Calculated properties

1. β-Si3N4(0001) with 6.0 NH2 and 6.0 NH per nm², intact adsorbed ZrCp(NMe2)3, coverage 0.67 per nm²: r²SCAN on r²SCAN+rVV10 geometries E_vac(with adsorbate) − E_vac(without adsorbate) -0.02 eV